Calculated properties

According to r²SCAN, the Ta atom at the [1-210]-axis symmetric tilt grain boundary on the (10-11) plane of hcp Ru (ground-state solute position, one solute per 0.66 nm² of boundary) has a shortest Ta-Ru distance from the solute of 2.64 Å, a Bader charge of the Ta solute of 1.41 e and a Voronoi volume of the Ta solute of 14.6 Å³.